First-principles data

Formula; Symmetry; Theory; Result
NiGaSi; #129; DFT (r2SCAN); "average Ni Bader charge -0.90 e; average Ga Bader charge 0.34 e; average Si Bader charge 0.56 e"
Ta3Au4; #139; DFT (r2SCAN); "average Ta Bader charge 1.04 e; average Au Bader charge -0.78 e"
Sc4PtGa3; #123; DFT (r2SCAN); "average Sc Bader charge 1.47 e; average Pt Bader charge -1.91 e; average Ga Bader charge -1.32 e"
Ca3Ag4Al4; #217; DFT (r2SCAN); "average Ca Bader charge 1.41 e; average Ag Bader charge -1.99 e; average Al Bader charge 0.94 e"
ScCo3Si2; #12; DFT (r2SCAN); "average Sc Bader charge 1.64 e; average Co Bader charge -0.56 e; average Si Bader charge 0.02 e"
Ba7Bi(BO3)6; #148; DFT (r2SCAN); "average Ba Bader charge 1.64 e; average Bi Bader charge 2.14 e; average B Bader charge 2.39 e; average O Bader charge -1.55 e"
Li4Pt2AlGe; #115; DFT (r2SCAN); "average Li Bader charge 0.85 e; average Pt Bader charge -2.36 e; average Al Bader charge 1.51 e; average Ge Bader charge -0.17 e"
CaYRhPt; #216; DFT (r2SCAN); "average Ca Bader charge 1.31 e; average Y Bader charge 1.69 e; average Rh Bader charge -1.30 e; average Pt Bader charge -1.70 e"
Y5CoAg2; #55; DFT (r2SCAN); "average Y Bader charge 1.36 e; average Co Bader charge -2.55 e; average Ag Bader charge -2.13 e"
CaZnGa; #62; DFT (r2SCAN); "average Ca Bader charge 1.35 e; average Zn Bader charge -0.53 e; average Ga Bader charge -0.82 e"
ZrV(PO4)2; #12; r2SCAN+U; "average Zr Bader charge 2.77 e; average V Bader charge 1.62 e; average P Bader charge 3.88 e; average O Bader charge -1.52 e"
LaIr3Al5; #62; DFT (r2SCAN); "average La Bader charge 1.54 e; average Ir Bader charge -3.66 e; average Al Bader charge 1.89 e"